Simulation summary

| compound | symmetry | case | method | substitution energy E_sub [eV] |
|---|---|---|---|---|
| Rb4HfTe4 | I-42m | P-on-Te substitution (PTe), 1 in 16 | MACE-MPA-0 (machine-learned potential) | 2.0 |
| Ag5Pb2O6 | P-31m | Fe-on-Ag substitution (FeAg) (3-fold site), 1 in 10 | PBEsol | -1.1 |